DFT results

## CuSi$_{4}$O$_{8}$N$_{2}$Cl (space group P2$_{1}$/m), (001) surface
r2SCAN+rVV10 results
surface energy: 0.1 J/m2

## CaAl$_{3}$ (space group P6$_{3}$/mmc), (20-21) surface
r²SCAN results
surface energy: 0.9 J/m2

## Ge6W8Mo3As6Te5Se2S15 (space group P3)
HSE results
theoretical least direct gap: 0.81 eV

## TaPt$_{2}$ (space group Immm), gap: HSE06, wavelength: 365, period: 100, width: 30, height: 150
an index that was given by hand results
remark: with an index that was given by hand
wire-grid extinction ratio at 365 nm: 56.9 dB
wire-grid transmittance at 365 nm: 58 %
film's refractive index n at 365 nm: 3.99
film's extinction coefficient k at 365 nm: 2.63

## Sr$_{10}$(AsO$_{4}$)$_{6}$(O$_{2}$) (space group P-3), temperature: 300
HSE results
lattice thermal conductivity along c at 300 K by the Boltzmann equation in HSE06: 0.95 W/(m K)

## Nb$_{4}$C$_{3}$O$_{2}$ (space group R-3m)
r²SCAN results
phonon-limited resistivity at 300 K along the best direction in r2SCAN: 97.55 μΩ cm
ratio of the highest to the lowest resistivity by direction in r2SCAN: 21.74
phonon-limited resistivity at 77 K by Ziman's formula in r2SCAN: 20.81 μΩ cm
rise of the phonon-limited resistivity with temperature at 300 K in r2SCAN: 0.386 % per K
Drude lifetime of the electrons at 300 K in r2SCAN: 2.7 fs
plasma energy in r2SCAN: 3.54 eV

## Sc3MgO (space group Pm-3m), spin-orbit: if heavy
r²SCAN results
resistivity at 300 K of a square wire 8 nm wide in r2SCAN, with any correction for spin-orbit coupling: 57.1 μΩ cm

## titanite-type CaSi$_{2}$O$_{5}$
r²SCAN results
density: 3.64 g/cm³
energy above competing phases: 61 meV/atom
cohesive energy: 6.32 eV/atom

## OsV2N6H6 (space group P63/mcm)
r2SCAN+rVV10 results
theoretical band gap: 1.4 eV

## Se$_{6}$O$_{11}$F$_{2}$ (space group C2)
HSE results
theoretical band gap: 5.2 eV

## Ag$_{2}$SnTe$_{3}$ (space group Cmc2$_{1}$)
r2SCAN+rVV10 results
magnetic moment: 0.0 μB/atom

## chromium phosphide (CrP) (space group P-6m2), spin-orbit: if heavy
phonons alone in r2SCAN, at 300 K results
phonon-limited resistivity at 300 K: 21.42 μΩ cm
mean free path of electrons at 300 K in r2SCAN, with any correction for spin-orbit coupling: 5.6 nm

## RhPtAl$_{2}$ (space group Fm-3m), wavelength: 633, thickness: 10
GGA-PBEsol results
yellowness b*: 3
chroma C*: 13
share of sunlight that a flat surface absorbs: 41 %
transmittance of daylight through a film 10 nm thick: 50 %
width of the hyperbolic range of photon energy: 0.00 eV
contrast of the reflectance between polarisations at 633 nm: 0 points

## titanium dinitride (TiN$_{2}$) (space group I4/mmm)
r²SCAN results
shear modulus: 83 GPa
Young's modulus: 212 GPa

## Ho$_{3}$Ni$_{2}$TaO$_{9}$ (space group P2$_{1}$/c)
r2SCAN+U results
shear modulus: 83 GPa
Young's modulus: 216 GPa

## Li$_{2}$IrSb (space group F-43m)
r2SCAN+rVV10 results
bulk modulus: 110 GPa